Calculated properties

At the HSE06 on r2SCAN geometries level, interstitial O at the C core of the vacancy-type Frank partial dislocation in SiC [P6_3mc] (4H, 1/4[0001] Burgers vector, ⟨11-20⟩ line, (0001) fault, lowest core configuration found, one defect per 12.3 Å of dislocation line) (remark: the same calculation in r2SCAN missed its lab check in Si; the clean core has a lower form, which was corrected for) shows a segregation energy from the bulk (charge state 0) to the dislocation core (charge state +1), Fermi level at mid-gap, sign chosen so that positive means attraction of 4.29 eV and a defect–dislocation interaction energy at defect charge q = 0, with attraction counted as positive of 4.17 eV.
At the dielectric-dependent r2SCAN hybrid on r2SCAN geometries level, substitutional Zn on the Si site at the interstitial-type Frank partial dislocation in Si [Fd-3m] (Burgers vector 1/3⟨111⟩, line along ⟨110⟩, fault plane (111), core structure: 5/7 ring, with every atom fourfold, one defect per 15.4 Å of line) (remark: the same calculation in r2SCAN missed its lab check) shows a segregation energy from the bulk (charge state -1) to the dislocation core (charge state 0), Fermi level at mid-gap, sign chosen so that positive means attraction of 1.97 eV.